At the B2GP-PLYP-D3(BJ)//ωB97X-D3(BJ) level, the gas-phase dissociation Nb(NtBu)(NEt2)3 → Nb(NEt2)3 + NtBu (remark: not checked against measurements) shows a bond dissociation energy at 0 K of 6.13 eV.

At the PBEsol on rescaled r2SCAN geometries level, a suspended (100)-oriented film, 1.21 nm in thickness, of TaAs (I4₁md) (d = 7 ML, current parallel to [010], T = 300 K) (remark: not checked against measurements; functionals differ widely on its moments) shows a ballistic conductance per unit width of 3.45 G₀/nm, a G_ballistic/A of 0.223 ×10¹⁵ S/m², a ballistic conductance per unit area normalised by its bulk value of 5.51 and a bulk-normalized conductivity (CRTA, same τ as bulk) of 2.53.

According to rev-vdW-DF2, the reaction of adsorbed TiBr₄ with adsorbed AlCl₂ to give adsorbed AlBrCl₂ and adsorbed TiBr₃ on Al-terminated γ-TiAl(110) has a Ti–Br distance in the transition state, breaking bond of 3.09 Å, a transition-state Br–Al distance for the bond being formed of 2.61 Å, an abs(ν_imag) at the TS, rigid slab of 36 1/cm, a Q_ads^TS (Bader, net) of -2.25 e and a ZPE correction to Ea,fwd of -0.01 eV.

At the r2SCAN + T-matrix and Boltzmann transport level, Zr on Ge's site in diamond-cubic Ge (Fd-3m) (neutral, Zr relaxed off the site, 1e20 defects/cm³) (remark: this method missed its lab check) shows a phonon thermal conductivity at 300 K with the defect's mass mismatch but unchanged force constants of 58.9 W m⁻¹ K⁻¹ and a κL (300 K, defect IFC perturbation only) of 29.0 W m⁻¹ K⁻¹.

According to r2SCAN meta-GGA, P-for-Ru substitution at the CSL interface of RuAl(110) and WC-type TaN(0001) (Ta-terminated) (substituting for Ru 1.1 Å from the interface plane, one solute atom per 1.51 nm², matched at 6:10 surface cells, rotated by 24.7°, TaN strained by 1.6% and -0.5%) (remark: not checked against measurements; an idealized interface, with no sites tried inside the TaN; a lower, rearranged form isn't counted) has a ΔE_seg from a substitutional site in bulk RuAl (negative = attractive) of -0.69 eV.

According to TASK on r2SCAN geometries, c-Si (Fd-3m) at a substitutional Ga doping level of 7.7×10²⁰ cm⁻³ (atomic fraction 1.56%) (regularly spaced neutral dopants, constrained to the pristine r2SCAN cell, no SO coupling) (remark: not checked against measurements) has an E_VBM − EF of the pure host at equal hole concentration with a homogeneous compensating background charge of 0.290 eV.

According to r2SCAN-D4//PBE0-D3(BJ), the gas-phase reaction Ta(NtBu)(NEtMe)3 → Ta(NtBu)(NHMe)(NEtMe)2 + C2H4 (remark: not checked against measurements) has a Δ‡H at 298 K (one step) of 267.2 kJ mol⁻¹.

According to rev-vdW-DF2, the NH₂ adlayer on the Mo/Si-terminated (110) surface of tetragonal MoSi₂ (slab area 1.25 × 10⁻¹⁴ cm² per cell) has a work function for an areal density of 0.8 adsorbates per nm² of 4.15 eV, a Bader net charge per adsorbed species (mean) at 0.8/nm² of -0.70 e, a work function for an areal density of 3.2 adsorbates per nm² of 3.38 eV, a Bader net charge per adsorbed species (mean) at 3.2/nm² of -0.71 e, a work function for an areal density of 5.6 adsorbates per nm² of 2.97 eV and a Bader net charge per adsorbed species (mean) at 5.6/nm² of -0.73 e.

According to HSE06 hybrid DFT, C on O's site next to F on O's site in monoclinic HfO2 (P21/c) (charge +2, spin 1/2, on the O site with 3 Hf at a mean 2.08 Å and the O site with 3 Hf at a mean 2.08 Å, about C1 symmetry, nucleus: C with 1 O at 1.45 Å and 2 Hf at 2.18 to 2.20 Å, part of the defect and with the most spin) has an isotropic HFCC for ¹³C of 96.1 MHz, a dipolar ¹³C hyperfine coupling constant T (A∥ = a_iso + 2T) of 64.0 MHz, a Voronoi spin population of the atom of 0.726 electrons, a site-projected net spin of s character (PAW sphere) of 0.025 electrons and an integrated p spin density inside the atomic PAW sphere of 0.347 electrons.

At the r2SCAN meta-GGA level, an O atom (bonded to 1 In, 1 Ga and 2 Zn; 3.17 Å from the defect) at interstitial H (charge -1; as H on metal; nearest metals Zn at 1.8 Å, In at 1.8 Å, Ga at 2.6 Å, Zn at 2.9 Å and Zn at 3.0 Å) in a-In–Ga–Zn–O with cation ratio In:Ga:Zn = 1:3:2 (remark: such values missed their lab check; a learned potential made the glass; usually not the lowest form at this charge) shows a nuclear quadrupole coupling constant C_Q of ¹⁷O of -4.32 MHz and a η (EFG) of 0.67.

According to harmonic transition-state theory on optB88-vdW//rev-vdW-DF2, CCHCHCHCC* → CCHCCHCC* + H* on Ru(101̄5) (remark: the same calculation in rev-vdW-DF2 missed its lab check on barriers; the barrier may be far too high, as the path may not begin at the reactant's lowest pose) has a base-10 logarithm of the forward reaction rate constant in s⁻¹ at 200 °C of -2.7, a base-10 logarithm of the forward reaction rate constant in s⁻¹ at 300 °C of 0.1, a base-10 logarithm of the forward reaction rate constant in s⁻¹ at 400 °C of 2.1 and a 300 °C reverse rate constant per site at unit coverages, log10(k/s⁻¹) of 4.0.

At the ωB97X-D3(BJ) level, gaseous W(Si(OSiH3)3)Cl4 shows a dipole moment of 3.24 D.

At the RPBE//r2SCAN+rVV10 level, the reaction Ru(chd)(CO)3 → Ru(chd)(CO)2* + CO (neutral ligand's displacement; chd = 1,3-cyclohexadiene) on β-Si₃N₄(0001) terminated with 6.0 NH₂ and 6.0 NH groups per nm² (slab model with a 1.50 nm² lateral cell) (remark: not checked against measurements) shows a reactant adsorption energy (negative if bound) of 0.21 eV, a reaction energy from separated reactants to separated products of 1.39 eV, a reaction energy ΔE, separated reactants → separated products, at the most favorable site found of 1.55 eV, an energy of the adsorbed products relative to the separated reactants, before desorption of 1.82 eV and a desorption energy of the gas-phase product of -0.43 eV.

At the HSE06 on r2SCAN+rVV10 geometries level, a free-standing (001) film of 2 cation layers cut from polar orthorhombic (Pca21) ZrO2 (polar axis c, with 1 × (OH⁻ added on the positive face and H⁺ added on the negative face) per 27 Å² cell) (remark: not checked against measurements; it may have no barrier to the lower form; only metastable) shows a specific surface energy (mean of both faces, relative to the crystal and free H2O at 0 K) of 1.05 J m-2 and an E_rel w.r.t. monoclinic P21/c bulk and H₂O(g) at 0 K of 933.7 meV per cation.

At the r2SCAN meta-GGA level, In on Al's site in AlSb (F-43m) (neutral) shows a radial distance R of the 4 nearest Sb atoms from In of 2.80 Å and a k_stretch(In–Sb) for the 4 nearest Sb atoms of 5.1 eV/Å².

At the r2SCAN+rVV10 level, the reaction Si-N + HF → Si-F + H-N of one molecule with one Si-N bond in a-SiN:H ([H] = 20 at.%, cell composition Si₄₄N₆₂H₂₆) (in the pre-reaction complex at one representative 1.76 Å Si–N bond, attacked Si coordinated by 4 N, leaving N by 3 Si at 120° and 122° to that bond) (remark: the glass is a bond-switching model) shows a leaving-group distance d(Si–N_lg) at the attacked Si of 1.76 Å, a Si···F separation of the attacked centre and the guest molecule's F of 4.78 Å, a distance d(F–H) between the molecule's F and the H being transferred of 1.01 Å and an internuclear distance r from the migrating H to the leaving-group N of 2.99 Å.

According to transition-state theory on HSE06-D3(BJ)//r2SCAN+rVV10, tetrakis(dimethylamido)hafnium adsorbed on a full inhibitor layer of (dimethylamino)trimethylsilane (bound by SiMe3(NMe2) + H* → SiC3H9* + C2H7N; 3.4 per nm²), less one molecule per cell, on a-InGaZnO₄ with a surface OH coverage of 6.9 per nm² (supercell area 1.16 nm², p_gas = 10 Pa) (remark: not checked against measurements; one patch of a glass that a learned potential made; the slab has a lower form; with estimated vibrations) has a log10 of the equilibrium fractional coverage by the intact molecule at 250 °C, ignoring reactions of -7.6.

At the ωB97M-V/C-PCM//B3LYP-D4 level, the aqueous cleavage of the B-O bond of [B(OH)F2-OSiH3]⁻ (a cluster model of borosilicate glass) by HF (with 3 extra water molecules treated explicitly, 1 mol L⁻¹ etchant, via a dissociative pathway) (remark: this method missed its lab check; rough, as its top isn't a saddle) shows a Gibbs energy of activation at 25 °C taken as the largest increase from the reactants or any preceding minimum of 73.7 kJ mol⁻¹ and a log10(k_Eyring/s⁻¹) per bond at 25 °C with 1 mol/L etchant of -0.1.

According to r2SCAN with HSE06 band edges + a polaron self-interaction correction, a hafnium-for-niobium substitution in rhombohedral LiNbO₃ (R3c) (remark: spin-orbit coupling matters here, and is left out; less sure for a partly filled d or f shell; the host's gap is unsure; this method missed its lab check) has a transition level (0/3+) above Ev of 1.06 eV, a transition level (0/3+) below Ec of 3.97 eV, an acceptor level (−/0) above Ev of 1.08 eV and an acceptor level (−/0) below Ec of 3.95 eV.

According to transition-state theory on rev-vdW-DF2//r2SCAN+rVV10, tetrakis(dimethylamido)zirconium adsorbed on a full inhibitor layer of bis(dimethylamino)dimethylsilane (bound by SiMe2(NMe2)2 → SiC4H12N* + C2H6N*; 1.1 per nm²) on TiN(100) (clean surface) (1.78 nm² of surface per supercell) (remark: not checked against measurements; with estimated vibrations) has a log10[k_des,mol (s⁻¹)] at 150 °C of 12.0.

According to r2SCAN+rVV10, the reaction CH(CH3)2* → H* + C3H6(g) (β-hydride elimination; the group's β H atom goes to a surface Ge atom that is two bonds from its site) at the two atoms of one dimer (Ge-CH(CH3)2 and Ge-H) on otherwise clean Si(001)-2×1, with its top layer of Ge (2.36 nm² cell) (remark: not checked against measurements; a state with two lone dangling bonds may have a lower, spin-polarized form) has a reaction energy ΔE with the products at infinite separation of 1.90 eV, a reaction energy (to the adsorbed products, before desorption) of 1.05 eV and an E_des of the gas-phase product of 0.85 eV.

At the HSE06+D3(BJ)//r2SCAN+rVV10 level, Mo_4/α-cristobalite SiO₂(101) with 4.9 single Si–OH groups per nm² (lowest-energy structure found, unreacted with the surface) (remark: the same calculation in r2SCAN+rVV10 missed its lab check; may include a change of the surface itself; rests on an intact structure that is metastable against reacting with the surface; the flat form isn't level) shows a binding energy per atom relative to free atoms (positive = bound) of 2.34 eV and a fragmentation energy into adsorbed clusters of 2 and 2 atoms of 2.36 eV.

According to B2GP-PLYP-D3(BJ)//ωB97X-D3(BJ), the gas-phase dissociative ionization e⁻ + PH2(SMe) → PH2 + SMe⁺ + 2 e⁻ (remark: not checked against measurements) has a thermochemical threshold at 0 K of 11.77 eV.

At the DFT-LDA level, wurtzite AlN with Li on 2.08% of the cation sites and Ti on 4.17% of the cation sites (stress-free, one quasi-random Al45Ti2LiN48 cell) (remark: the same calculation in r2SCAN+rVV10 missed its lab check) shows a kt² of 9.5 %.

According to HSE06 on r2SCAN+rVV10 geometries, antipolar orthorhombic (Pbca) ZrO2 with Sc on 18.8% of the cation sites and compensating vacancies on 4.69% of the O sites (stress-free, one quasi-random Zr26Sc6O61 cell) (remark: not checked against measurements; a more distorted form of the stress-free polar phase is lower) has a highest occupied electronic level measured from that of the polar Pca2_1 structure, with energies lined up at the anions of -0.08 eV and a ΔEC relative to the polar Pca21 phase (aligned at the anions) of 0.25 eV.

At the r2SCAN meta-GGA level, tetragonal (P42/nmc) ZrO2 with Sb on 18.8% of the cation sites and compensating vacancies on 4.69% of the O sites (stress-free, one quasi-random Zr26Sb6O61 cell) (remark: the same calculation in r2SCAN+rVV10 missed its lab check; the tetragonal cell is distorted, and is tetragonal only on average) shows a direction-averaged clamped-strain static permittivity of 32.9, a smallest principal static relative permittivity, strain-clamped of 24.6, an intermediate principal value of the clamped static dielectric tensor of 34.8 and a largest eigenvalue of the static dielectric tensor at fixed strain of 39.4.

At the r2SCAN on r2SCAN+rVV10 geometries level, a Si atom (in H7NSi3; bonded to 2 H and N, and to Si and Ti of the surface) of reacted trisilylamine (split into H8NSi3 (on Si and Ti) and H (on Si and Ti)) on clean C54-TiSi₂(001) (adsorbate coverage of 0.64 per nm²) (remark: the thin slab distorts; the surface is metastable, as it has a lower form; other products may be lower) shows a ground-state q_Bader(Si) of 1.83 e, a Bader charge on Si in the core-hole state, including the charge of the hole of 0.83 e and an extra electrons in the adsorbate's Bader volumes with the core hole relative to the ground state (overestimate of charge transfer) of 1.18.

According to RPBE on rescaled r2SCAN geometries, a single H atom inserted into amorphous MoN (avg. over cells, w/o ZPE) (remark: not checked against measurements; a learned potential made the glass) has an E_sol (most stable site, per atom, vs. H₂ gas) of -0.14 eV.

At the r2SCAN meta-GGA level, HfO₂ (polar orthorhombic Pca2₁) doped with Ba on 3.12% of the cation sublattice and charge-balanced by vacancies on 1.56% of O sites (epitaxially strained to the (111) plane of the polar phase at -1% biaxial strain, in its own lowest-energy orientation, single Hf₃₁BaO₆₃ SQS) (remark: not checked against measurements) shows an energy relative to the polar orthorhombic Pca2_1 film of 0.0 meV per formula unit.

According to r2SCAN+rVV10, the reaction H2(g) + CH3* → H* + CH4(g) (exchange with a surface group; the molecule's H atom bonds to the surface group's C atom, and the rest of the molecule stays on the surface) at a surface Ga atom on otherwise clean GaAs(110) (a neighbouring As bears H, 1.35 nm² cell) (remark: not checked against measurements) has an activation barrier from the adsorbed state of 1.36 eV, a ΔE‡ measured from the infinitely separated reactants of 1.28 eV, an Eb,rev referenced to the adsorbed products of 1.52 eV and a ΔE‡_overall, largest rise from any state to a subsequent one, desorption step included of 1.36 eV.

According to transition-state theory on r2SCAN+rVV10, one Ne atom in Si₃₂P₄O₇₄ model of phosphosilicate glass with one phosphorus atom per eight silicon atoms (passing through a ring of 9 Si, 1 P and 10 O at one periodic cell's bottleneck, centred 2.21 Å from the nearest atom of the undisturbed structure, closest contact 2.49 Å between Ne of the gas and O of the glass) (remark: not checked against measurements; the glass is a bond-switching model; uncertain by an order of magnitude or more; a real film may be far more permeable) has a decadic logarithm of the gas permeability coefficient in mol·m⁻¹·s⁻¹·Pa⁻¹ for that cell at infinite dilution and 25 °C of -18.4, a decadic logarithm of the gas permeability coefficient in mol·m⁻¹·s⁻¹·Pa⁻¹ for that cell at infinite dilution and 200 °C of -16.7, a decadic logarithm of the gas permeability coefficient in mol·m⁻¹·s⁻¹·Pa⁻¹ for that cell at infinite dilution and 400 °C of -15.8 and a decadic logarithm of the gas permeability coefficient in mol·m⁻¹·s⁻¹·Pa⁻¹ for that cell at infinite dilution and 900 °C of -14.9.

At the r2SCAN meta-GGA level, the Σ59 (7-13)[11-2] symmetric tilt grain boundary in rock-salt HfN shows a shortest hafnium-hafnium distance of 2.93 Å, a minimum Hf-N distance of 2.11 Å and a shortest nitrogen-nitrogen distance of 2.81 Å.